Computed values

compound	space group	method	average second-order on-site IFC of Ba atoms [N/m]	average second-order on-site IFC of Be atoms [N/m]	average second-order on-site IFC of Si atoms [N/m]	average second-order on-site IFC of O atoms [N/m]
BaBe2Si2O7	Pmn21	r²SCAN	78	261	768	339